Computed values

## Al vacancy on Al/Ta-terminated D022 Al3Ta(112), ideal bulk termination
DFT-r2SCAN results
remark: not checked against measurements; its lowest form is Ta vacancy plus Ta on Al's site
300 °C effective formation energy referred to the bulk crystal at stoichiometry: 1.25 eV